| formula | space group | theory | remark | result |
|---|---|---|---|---|
| Cd7Hg8AgSe8S8 | P1 | r²SCAN+rVV10 | - | D_calc 6.57 g cm⁻³; E_hull (compound itself excluded from the hull) 54 meV/atom; cohesion energy 2.44 eV/atom; density of states at the Fermi level 0.27 per eV per atom |
| ordered Mg0.8Zn0.2O | I4/m | HSE06+D3 | - | theoretical energy band gap 5.49 eV |
| wurtzite-derived orthorhombic zinc tin nitride (320) | Pna21 | r²SCAN | may be polar | surface energy 1.70 J/m2 |
| ScNi31 | I4/mmm | r²SCAN | - | mean atomic volume 10.8 A^3/atom |